DFT results

Sc₂H₂ClBr₃ (P3m1, No. 156), Te_Br (site 3 of 3), substituted fraction x = 1/12 / rVV10 / substitution energy 2.8 eV
Ni9Sn2Sb (P4/mmm), Au substituting for Ni (site 4 of 4), 1 in 36 / MACE-MPA-0 (machine-learned potential) / substitution energy 0.8 eV
Cd₄Zn₄Se₇Te (P3m1, No. 156), Ga_Cd (site 3 of 4), substituted fraction x = 1/12 / vdW-DF2 (remark: doubtful: it includes the strain energy of another functional's geometry) / substitution energy 0.4 eV
ZrZnInAl (Pmmm), Ag substituting for In, 1 in 8 / r2SCAN+rVV10 / substitution energy 0.1 eV
TiPd2 (I4/mmm), Sn substituting for Ti, 1 in 9 / DFT-PBEsol / substitution energy 0.3 eV
Cu3NbS3Se (R3m), Co substituting for Cu, 1 in 12 / PET-OMat-S (machine-learned potential) / substitution energy 0.6 eV
InB₄P₅ (Imm2, No. 44), Cd_In, substituted fraction x = 1/5 / OFR2 (remark: doubtful: it includes the strain energy of another functional's geometry) / substitution energy -0.2 eV
Bi₃InSe₆ (Cmc2₁, No. 36), Cd_In, substituted fraction x = 1/4 / DFT-r2SCAN / substitution energy 1.0 eV
Zr₅AgSn₃ (P6₃/mcm, No. 193), Cd_Ag, substituted fraction x = 1/4 / OFR2 (remark: doubtful: it includes the strain energy of another functional's geometry) / substitution energy -0.1 eV
Ba₃Si₆N₂O₁₂ (P3̄, No. 147), As_N, substituted fraction x = 1/4 / WC (remark: doubtful: it includes the strain energy of another functional's geometry) / substitution energy 6.0 eV
Hf₂Sn₂S₅Se₃ (Pm, No. 6), As_S (site 2 of 5), substituted fraction x = 1/10 / r2SCAN+D3(BJ) / substitution energy 3.0 eV
wolframite-type ScTaO₄, Sn_Sc, substituted fraction x = 1/4 / r2SCAN+D3(BJ)-ATM / substitution energy 7.0 eV
Y₂C₃N₆ (C2/m, No. 12), Al_C (site 1 of 2), substituted fraction x = 1/9 / DFT-HSE06 / substitution energy 2.0 eV
LaCoGa₆ (P4/mmm, No. 123), In_Ga (next to 2 Co and 3 Ga), substituted fraction x = 1/24 / DFT-HSE06 / substitution energy 0.5 eV
Pt2S3Se, Cl substituting for S (site 3 of 3) in a sheet, 1 in 18 / DFT-HSE06 (remark: doubtful: it includes the strain energy of another functional's geometry) / substitution energy 1.1 eV
Mo3Al8 (C2/m), Zn substituting for Al (site 4 of 4), 1 in 24 / PET-OMat-S (machine-learned potential) / substitution energy 0.4 eV
TlInTiF₆ (Cm, No. 8), Cl_F (site 3 of 4), substituted fraction x = 1/24 / DFT-PBEsol / substitution energy 2.1 eV
Mg₂AuAg (Fm3̄m, No. 225), Li_Mg, substituted fraction x = 1/16 / DFT-r2SCAN / substitution energy 0.1 eV
MgCo₂V₂O₈ (C2/m, No. 12), Sn_V, substituted fraction x = 1/4 / DFT-PBEsol / substitution energy 4.2 eV
TaAs (I41md), Sb substituting for Ta, 1 in 18 / DFT-HSE06 / substitution energy 4.8 eV
MnRh₂In (Fm3̄m, No. 225), Pb_In, substituted fraction x = 1/8 / DFT-PBEsol (remark: not the ground state) / substitution energy 0.6 eV
HfZrAsP (P6₃mc, No. 186), Sb_P, substituted fraction x = 1/8 / r2SCAN+SOC (remark: doubtful: it includes the strain energy of another functional's geometry) / substitution energy 2.7 eV
PtAg3 (Pm-3m), Al substituting for Pt, 1 in 8 / r2SCAN+rVV10 / substitution energy -0.3 eV
ZnSiPAs (I2₁2₁2₁, No. 24), Bi_P, substituted fraction x = 1/8 / DFT-PBEsol / substitution energy 1.7 eV